First-principles data

Formula, Case, Functional, Remark, Result
antimony-doped 2H-MoS2 (P63/mmc) at a doping level of 3.7×10²⁰ atoms/cm³ (1% S-site substitution), "neutral dopants periodically arranged in the layered bulk, cell fixed to the undoped r2SCAN+rVV10 one, spin-orbit interaction omitted", TASK on r²SCAN+rVV10 geometries, not checked against measurements, "rms hole–defect scattering matrix element of the dopant multiplied by supercell volume Ω, for q = 0.46 Å⁻¹ at 0.31 eV from the valence band maximum 62 eV Å³"
GaP (F-43m) at a substitutional Be doping level of 3.9×10²⁰ cm⁻³ (Ga-site dopant fraction x = 1.56%), "without spin-orbit coupling, periodic arrangement of neutral dopant atoms, undoped bulk r2SCAN cell dimensions", LAK on r²SCAN geometries, not checked against measurements, "rms hole–defect scattering matrix element of the dopant multiplied by supercell volume Ω, for q = 0.50 Å⁻¹ at 0.20 eV from the valence band maximum 22 eV Å³"
"HfS2, P-3m1 phase, with 1.04% of S replaced by N (3.1 × 10^20 cm^-3)", "neutral dopants periodically arranged in the layered bulk, cell fixed to the undoped r2SCAN+rVV10 one, spin-orbit interaction omitted", r²SCAN on r²SCAN+rVV10 geometries, not checked against measurements, "rms hole–defect scattering matrix element of the dopant multiplied by supercell volume Ω, for q = 0.50 Å⁻¹ at 0.02 eV from the valence band maximum 21 eV Å³"
CdTe (F-43m) at a substitutional As doping level of 9.0×10²⁰ cm⁻³ (Te-site dopant fraction x = 6.25%), "periodically repeated neutral impurity, at the pure host's r2SCAN+rVV10 lattice constants, SOC not included", TASK on r²SCAN geometries, not checked against measurements, "rms hole–defect scattering matrix element of the dopant multiplied by supercell volume Ω, for q = 0.68 Å⁻¹ at 0.19 eV from the valence band maximum 110 eV Å³"